Computed values

At the DFT (r2SCAN) level, SrHf₇O₁₅ (space group P1̄, No. 2) shows a c-axis hole effective mass of 1.0 m₀, a hole mass 5° off [110] of 5.7 m₀ and a hole mass 5° off [11̄0] of 10 m₀.
According to r2SCAN+rVV10, KTlZnBr₄ (space group P2₁/m, No. 11) has an energy above the ground-state hull of 3 meV/atom, a cohesive energy of 2.85 eV per atom, a calculated density of 4.67 g/cm³ and a formation energy with SOC of -1.267 eV per atom.
According to DFT (r2SCAN), Sr₂Pd₄Ga₃Sb (space group P4̄m2, No. 115) has an energy width ΔE of the hyperbolic window of 0.00 eV and an average imaginary part of the interband relative permittivity (800–2500 nm) of 41.
According to DFT (r2SCAN), Hf₈CoAu₂ (space group C2/m, No. 12) has an enthalpy of formation of -0.26 eV per atom.
At the DFT (r2SCAN) level, Ag4ZnAl2 (space group R-3m) shows a Re(ε) at 633 nm of -10 and an imaginary relative permittivity (2nk) at 633 nm of 6.8.
At the r2SCAN+rVV10 level, Sr₂InSe₄ (space group P1̄, No. 2) shows a distance between nearest selenium atoms of 2.40 angstrom, a nearest-neighbour In–Se distance of 2.52 angstrom and a nearest-neighbour Sr–Se distance of 3.04 angstrom.
At the DFT (r2SCAN) level, MnCo₅Pt₆ (space group P2/m, No. 10) shows a product of resistivity and electron mean free path along the least favourable axis of 14.0 ×10⁻¹⁶ Ω m² and a spin polarization P of the electric current of 61 %.
According to DFT (r2SCAN), ordered Ta₀.₅Nb₀.₅O₂ (space group P2/c, No. 13) has a density of states at the Fermi level of 0.12 per eV per atom.
At the DFT (r2SCAN) level, Ca₆Pd₅Au (space group Immm, No. 71) shows an unscreened free-carrier plasma energy ħω_p of 4.48 eV, a position of the lowest plasmon resonance of 9.79 eV, a localized surface plasmon resonance quality factor −ε1/ε2 at 633 nm of 1.5, a solar absorptance αs (opaque) of 31 %, a fraction of daylight transmitted by a 10-nm-thick film of 46 % and an energy width ΔE of the hyperbolic window of 0.00 eV.
According to DFT (r2SCAN), SrPd2Si2 (space group I4/mmm) has a partial DOS of Sr 4d states at EF per eV and Sr atom of 0.53, a partial DOS of Pd 4d states at EF per eV and Pd atom of 0.38 and a partial DOS of Si 3p states at EF per eV and Si atom of 0.56.
According to r2SCAN+U, MnPtGeO₆ (space group P3̄1c, No. 163) has a net spin moment of 0.33 Bohr magnetons per atom.
According to DFT (r2SCAN), PrRhGe (space group Pnma, No. 62) has an absorption cross section per particle volume (C_abs/V) for a small sphere immersed in water, 400 to 700 nm of 17 μm²/μm³ and an absorption cross section per particle volume (C_abs/V) for a small sphere immersed in water, 700 to 1350 nm of 7.0 μm²/μm³.
At the r2SCAN+rVV10 level, Na2InAlS4 (space group I-4) shows an effective mass of holes in the a–b plane of 1.6 m₀ and a c-axis hole effective mass of 0.71 m₀.
According to DFT (r2SCAN), La2Mg2In (space group C2/m) has an elastic modulus c46 of 6.1 GPa.
According to DFT (r2SCAN), PtCuAl₂ (space group Fm3̄m, No. 225) has an ε2 at 0.5 eV excluding the intraband (Drude) term of 18, an ε2 at 0.75 eV excluding the intraband (Drude) term of 15, an ε2 at 1 eV excluding the intraband (Drude) term of 13, an ε2 at 1.25 eV excluding the intraband (Drude) term of 7.8, an ε2 at 1.5 eV excluding the intraband (Drude) term of 3.4 and an ε2 at 2 eV excluding the intraband (Drude) term of 18.
At the DFT (r2SCAN) level, Y(SeO3)Cl (space group Pnma) shows a ⟨q_Bader⟩(Y) of 2.30 e, a ⟨q_Bader⟩(Se) of 2.14 e, a ⟨q_Bader⟩(Cl) of -0.78 e and a ⟨q_Bader⟩(O) of -1.22 e.